We ran HSE12 on TiTaNi2Al2Si2 (Pmm2) (remark: doubtful: the cell and its end members may not have kept one structure) and found that its energy of mixing ΔE_mix (reference states: TiTaNi2Al4 and TiTaNi2Si4, both in space group Pmm2) is 38.93 meV/atom.